Computed values

compound; symmetry; system; functional; remark; common logarithm of the vacancy content per matrix atom that puts half of the F in F–vacancy complexes at 100 °C; common logarithm of the vacancy content per matrix atom that puts half of the F in F–vacancy complexes at 400 °C; common logarithm of the vacancy content per matrix atom that puts half of the F in F–vacancy complexes at 800 °C
Mo2C; Pbcn; F trapped at a vacancy of C; DFT-r2SCAN; not checked against measurements; -9.4; -5.1; -3.0
hexagonal MoP; P6̄m2; V_P–F complex; r²SCAN+rVV10 on rescaled r²SCAN geometries; not checked against measurements; -39.8; -22.6; -14.7
hexagonal VSi₂; P6₂22; fluorine trapped by the vanadium vacancy; r²SCAN+rVV10 on rescaled r²SCAN geometries; not checked against measurements; -37.8; -21.4; -13.8